Computed values

Task: estimate the r2SCAN result for monoclinic Y₄Ni₄Ga [#12].
Answer: elastic constant C11 105 GPa, elastic constant C12 76.3 GPa, elastic constant C13 75.5 GPa, elastic constant C22 123 GPa, elastic constant C23 88.6 GPa and elastic constant C33 102 GPa